Simulation summary

Within r2SCAN, a thin film exposing the (11-20) face of FrZnBi (about 9 Å thick, with P for the outermost Bi) is found to have an electron affinity of 2.08 eV. TaFeAs (Pnma, No. 62) was studied in HSE06, where its electronic density of states near the Fermi level (within about 0.4 eV) equals 0.247 states/eV per atom. Within HSE06, gold replacing cadmium (Au_Cd) in AgCdInSe3 (Cm, No. 8) (1 in 6) (remark: doubtful) is found to have a ΔE_sub of 2.27 eV. a CaScSe2(10-10) slab (R-3m, No. 166) (6.8 Å film) was studied in HSE06, where its calculated Eg equals 0.00 eV. Ti2MnS6 (C2/m, No. 12) was studied in r2SCAN (remark: doubtful: it includes the strain energy of another functional's geometry), where its ΔHf equals -1.27 eV per atom. CdSbSe2I (C2/m, No. 12) was studied in MGGAC, where its calculated min. direct gap equals 1.910 eV. Within MACE-MPA-0 (machine-learned potential), WCr4 (I4/m) is found to have a mean atomic volume of 12.8 Å³/atom. Al5B20CN24 (P1, No. 1) was studied in LDA, where its maximum spin magnetic moment on a single atom equals 0.266 Bohr magnetons. a Mg2ZrRh(100) slab (I4/mmm, No. 139) (10.7 Å film) was studied in PBEsol, where its calculated Eg equals 0.00 eV. Ti2CrCN2 (Immm, No. 71) was studied in PBEsol+DMFT, where its long-time d-shell moment in the paramagnet (maximum over sites) equals 1.938 Bohr magnetons and its largest equal-time local magnetic moment of any d shell equals 2.492 Bohr magnetons. Within HSE06, a neutral chlorine vacancy (V_Cl) in Cs2TeCl4I2 (I4/mmm, No. 139) (36-atom cell) is found to have a calculated maximum gap around the Fermi energy of 1.590 eV, a calculated energy separation between the highest filled and lowest empty states of 1.590 eV, a total magnetic moment per cell of 1 Bohr magnetons and a maximum spin magnetic moment on a single atom of 0.372 Bohr magnetons. Within PBEsol, a thin film exposing the (110) face of Ti3Fe2Pd (about 8 Å thick (on the ordered crystal's own axes)) is found to have a calculated Eg of 0.00 eV.